detachment of PF₃ from surface-bound Co(PF₃), with both PF₃ and Co staying adsorbed, on Co(0001)
functional: harmonic transition-state theory on RPBE//rev-vdW-DF2
remark: no saddle, as the path falls straight to the products
log10 of the reverse rate coefficient in s⁻¹ per surface site at 300 °C, for unit coverages of the reacting species: 11.2

hydroxylated α-Al2O3(0001), with 15.3 bridging OH per nm², ordered monolayer of the aminosilane C22H49NSi (O-H* + R-SiMe2(NMe2) → O-SiMe2R* + HNMe2, R = octadecyl), 2.04 molecules per nm², 2 per cell
functional: rev-vdW-DF2
remark: this kind of calculation missed its lab check; such changes were mostly too negative
work function shift relative to the uncoated surface, from the vacuum potential step in the absence of band bending: 0.34 eV

gaseous Fe(CO)4(NH3)
functional: ωB97M-V//PBE0-D3(BJ)
ground-spin-state multiplicity: 1

monoclinic hafnium oxide (No. 14), Na replacing Hf, q = -3
functional: DFT-r2SCAN
q_Bader(Hf) averaged over 4 atoms 3.4 Å from the defect center: 2.65 e
Bader partial charge q on one hafnium atom lying 3.5 Å from the defect center: 2.64 e
Bader partial charge q on one oxygen atom lying 3.6 Å from the defect center: -1.30 e